Q: What does rev-vdW-DF2 give for SiH2Cl adsorbed on Ru/Si-terminated CsCl-type RuSi(110) precovered with 3.1 PF3 per nm² (0.97 nm² cell) (remark: this method missed its lab check on clean surfaces)?
A: The ΔE_form with SiH4, HCl and H2 gases as the energy reference is -2.03 eV and the adsorption energy relative to that on the clean surface (positive = destabilized) is 0.20 eV.

Task: estimate the PBEsol on r2SCAN+rVV10 geometries result for a substrate-free Hf0.5Zr0.5O2 film 6 cation layers thick, cut parallel to the (001) plane of the monoclinic P21/c crystal (Hf and Zr in alternate planes, 2×1 cell, bare, doped with 2 Sm for Hf and 1 O vacancy per 53 Å² cell, dopants in the second cation layer at the face with the lower vacuum level before doping) (remark: not checked against measurements).
Answer: Sm dopant solution energy vs. bixbyite Sm2O3 taken in and monoclinic HfO2 expelled 0.513 eV per Sm and dopant-induced change in the vacuum energy difference across the slab (surface with higher E_vac before doping minus the opposite surface) 0.64 eV

Task: estimate the r2SCAN+rVV10 result for one Cs atom on free-standing monolayer 1T-HfS2 with one S vacancy in the upper face (remark: this method missed its lab check; may not be converged).
Answer: energy at the penetration transition state, referenced to the free atom 3.40 eV, formation energy of the pass-through transition state, referenced to bulk Cs 4.17 eV and transition-state energy for passing through the sheet, relative to an adatom on the pristine sheet 6.40 eV

Task: estimate the DFT (r2SCAN) result for O on F's site next to O on F's site in CaF2 (Fm-3m) (charge +1, D2h symmetry, atom: one of the defect's two O, with 1 O, 4 Ca and 4 F as neighbours).
Answer: largest eigenvalue of the on-site force-constant matrix (all other atoms held fixed) 41.6 eV/Å², self-force constant along the middle principal axis with the rest of the lattice frozen 8.54 eV/Å² and lowest eigenvalue of the single-atom Hessian (all other atoms frozen) 2.35 eV/Å²

Task: estimate the rev-vdW-DF2//r2SCAN+rVV10 result for EtOH adsorbed on β-Si3N4(0001) with 6.0 Cl and 6.0 NH per nm² (coverage 0.67 per nm², intact) (remark: not checked against measurements; at best metastable, as a reacted form is lower in r2SCAN+rVV10).
Answer: adsorption energy, defined as E(adsorbate/surface) − E(surface) − E(free adsorbate) -0.24 eV

Task: estimate the HISS result for the oxygen vacancy near the interface between Al2O3 and As-terminated GaAs(001) (1.8 Å into the amorphous Al2O3 from interface 1, the upper As-terminated (001) face of GaAs against Al2O3) (remark: one site in one model; one charge is only metastable; the glass itself may hold the carrier; the same calculation in HSE06 missed its lab check).
Answer: defect transition level (0/-1) above EV of GaAs 1.68 eV, defect transition level (0/-2) above EV of GaAs 1.67 eV and defect transition level (-1/-2) above EV of GaAs 1.67 eV

Task: estimate the RPBE//rev-vdW-DF2 result for the reaction IrCp(CO)2* → Ir(cyclo[CCHCHCHCH])(CO)2* + H* on Ir(111) precovered with 5.0 O per nm² (1.61 nm² cell) (remark: an adsorbate's ring lies on the surface, and has nearly left its metal).
Answer: activation energy from the adsorbed reactant 0.54 eV

Task: estimate the hybrid DFT (HSE06) result for Hf at the Mg position in cubic CdMg3Te4 (P-43m, cubic) (an ordered alloy) (remark: spin-orbit coupling matters here, and is left out; less sure for a partly filled d or f shell; the host's gap may be too narrow).
Answer: E(+/2+) - E_VBM 1.42 eV, E_CBM - E(+/2+) 1.33 eV, E(0/+) - E_VBM 2.30 eV, donor ionization energy (0/+) 0.45 eV, acceptor ionization energy (−/0) 2.58 eV and E_CBM - E(−/0) 0.17 eV

Q: What does harmonic transition-state theory on r2SCAN+rVV10//rev-vdW-DF2 give for the reaction Mo(PhEt)2* + O* → Mo(cyclo[C(CHCH3)CHCHCHCHCH])(PhEt)* + OH* on Mo(111) (PhEt: ethylbenzene) (remark: the same calculation in rev-vdW-DF2 missed its lab check on barriers; an adsorbate's ring lies on the surface, and has nearly left its metal)?
A: The log10 of the forward rate constant in s⁻¹ at 200 °C, per site at unit coverages is 6.5, the log10 of the forward rate constant in s⁻¹ at 300 °C, per site at unit coverages is 7.5 and the log10 of the forward rate constant in s⁻¹ at 400 °C, per site at unit coverages is 8.1.

Q: What does ωB97X-D3(BJ) give for the transition state of the gas-phase ligand exchange MoH(O)2Cl + AlH3 → MoH2(O)2 + AlH2Cl (singlet path, step 1 of 2)?
A: The absolute frequency of the imaginary mode is 310 cm-1, the length of the extra molybdenum-aluminum bond connecting the two reaction partners is 2.76 angstrom, the Mayer bond order of the additional Mo–Al bond between the two reactants is 0.24, the length of the extra oxygen-aluminum bond connecting the two reaction partners is 1.86 angstrom, the Mayer bond order of the additional O–Al bond between the two reactants is 0.72 and the net charge of the first reactant fragment from Hirshfeld population analysis is -0.09 e.

Q: What does r2SCAN on HSE06 geometries give for W at the Al position in w-aluminium nitride (charge +2, spin 1/2, about Cs symmetry, nucleus: Al with 4 N at 1.85 to 1.99 Å, 3.05 Å from the atom with the most spin, mean of 2 alike) (remark: the isotropic part lacks core polarization)?
A: The ²⁷Al Fermi contact coupling A_iso is 8.40 MHz and the ²⁷Al anisotropic hyperfine constant b (A∥ = a + 2b) is 0.62 MHz.

Task: estimate the optB88-vdW//rev-vdW-DF2 result for CH3O(ads) on Ru(10-15) at a preadsorbed dmpd coverage of 1.2 nm⁻² (1.69 nm² cell, dmpd: 2,4-dimethylpentadienyl) (remark: the same calculation in rev-vdW-DF2 missed its lab check on clean surfaces; the clean surface's cell may differ in width).
Answer: adsorption energy relative to that on the clean surface (positive = destabilized) 0.10 eV